Computed values

yttrium iridium boride Y2Ir6B (Fm-3m), (001) biaxial strain, ε = +1% / HSE / V/N: 15 A^3/atom
HfPd (P4/nmm) / PET-OMat-S (machine-learned potential) / V/N: 18 A^3/atom
Ba2Pt3CuSn4 (P-4m2), at 1 GPa / HSEsol / V/N: 23 A^3/atom
lithium chromium telluride LiCrTe2 (P-3m1) / TPSS / V/N: 23 A^3/atom
zirconium gallium boride Zr4GaB (P4/mcc), at 5 GPa / PET-OMat-S (machine-learned potential) / V/N: 18 A^3/atom
calcium platinum arsenide CaPt2As (I-42d) / PET-OMat-S (machine-learned potential) / V/N: 26 A^3/atom
Nb2Au3 (I4/mmm) / r²SCAN / V/N: 17 A^3/atom
Ti-Pb compound Ti5Pb3 (P63/mcm) / PET-OMat-S (machine-learned potential) / V/N: 20 A^3/atom